In2 S1 Si2 Te5, two-dimensional crystal
functional: hybrid DFT (HSE06)
calculated band gap: 1.45 eV